(001) silicon with a nitrided SiO2 dielectric, Si atom (bonded to 3 O at 1.61 to 1.62 Å and 1 Cl at 2.00 Å; bonded to the added Cl; 5.6 Å into the amorphous SiO2 from the other interface) at a Si dangling bond (backed by three O) with added Cl (charge 0; 5.7 Å into the amorphous SiO2 from the interface) in a stack by HSE06 hybrid DFT (remark: one small model of the interface) → intrinsic-atomic-orbital (IAO) charge of Si (ground state) 1.67 e